First-principles data

h-boron nitride (P63/mmc, no. 194), Si_B–V_B, at the measured lattice, charge -1, spin 1/2, about C1 symmetry, nucleus: B with 3 N at 1.40 to 1.47 Å, 1.4 Å from the atom with the most spin by PBEsol on HSE06 geometries -> isotropic ¹¹B hyperfine coupling a -4.10 MHz, axial ¹¹B hyperfine coupling b (A∥ = a + 2b) 4.03 MHz, quadrupole coupling eQVzz/h of ¹¹B 3.28 MHz, net spin on the atom (in its Voronoi cell) 0.002 electrons